First-principles data

crystal	system	theory	remark	average distance between the defect Mg atom and 4 neighboring C atoms [Å]	net spin magnetic moment [μ_B]
4H-silicon carbide	defect pair of Mg replacing Si and vanadium replacing Si, 4H host, defect with charge -1 and Cs point-group symmetry	r2SCAN	the structure may be metastable in r2SCAN	2.090	0